{"formula": "Al4Ga2O9", "sg": "C2/m, #12", "xc": "a fit to the RPA's screening (on r2SCAN's bands)", "inverse range of the screening [Å⁻¹]": 1.46}
{"formula": "ZnCuLuSe3", "sg": "R3m, #160", "xc": "a fit to the RPA's screening (on r2SCAN's bands)", "inverse range of the screening [Å⁻¹]": 1.26}
{"formula": "Al4Si3P8", "sg": "P3m1, #156", "xc": "a fit to the RPA's screening (on r2SCAN's bands)", "inverse range of the screening [Å⁻¹]": 1.23}
{"formula": "AlP", "sg": "P63", "xc": "a fit to the RPA's screening (on r2SCAN's bands)", "inverse range of the screening [Å⁻¹]": 1.19}
{"formula": "Sc2ZnSe4", "sg": "Fd-3m, #227", "xc": "a fit to the RPA's screening (on r2SCAN's bands)", "inverse range of the screening [Å⁻¹]": 1.24}
{"formula": "CsLaZnTe3", "sg": "Cmcm", "xc": "a fit to the RPA's screening (on r2SCAN's bands)", "inverse range of the screening [Å⁻¹]": 1.13}
{"formula": "Cu2Ta4O11", "sg": "C2/c", "xc": "a fit to the RPA's screening (on r2SCAN's bands)", "inverse range of the screening [Å⁻¹]": 1.36}
{"formula": "Al12C5S8", "sg": "I-4, #82", "xc": "a fit to the RPA's screening (on r2SCAN's bands)", "inverse range of the screening [Å⁻¹]": 1.28}
{"formula": "CuAgSrSiTe4", "sg": "I-4, #82", "xc": "a fit to the RPA's screening (on r2SCAN's bands)", "inverse range of the screening [Å⁻¹]": 1.18}
{"formula": "NdNaS2", "sg": "R-3m, #166", "xc": "a fit to the RPA's screening (on r2SCAN's bands)", "inverse range of the screening [Å⁻¹]": 1.21}
{"formula": "Sn5Al3Ir8Ta8Li3", "sg": "Pmm2, #25", "xc": "a fit to the RPA's screening (on r2SCAN's bands)", "inverse range of the screening [Å⁻¹]": 1.40}
{"formula": "defect chalcopyrite Ga2HgS4", "xc": "a fit to the RPA's screening (on r2SCAN's bands)", "inverse range of the screening [Å⁻¹]": 1.25}